Computed values

* LaYBi (I4/mmm): HSE06 (remark: doubtful: it includes the strain energy of another functional's geometry) formation energy -0.8 eV/atom
* PtPd₂Al (No. 140): LDA (remark: doubtful: it includes the strain energy of another functional's geometry) formation energy -0.7 eV/atom